Calculated properties

Within PBEsol against the same mixture, Cd(OH)Cl·4H₂O (P1, triclinic) (compare: mixture) is found to have an energy in PBEsol above the mixture of its competing phases of 32 meV per atom. Within PBEsol against the same mixture, NbNiB (Cmcm, orthorhombic) (compare: mixture) is found to have an energy in PBEsol above the mixture of its competing phases of 7 meV per atom.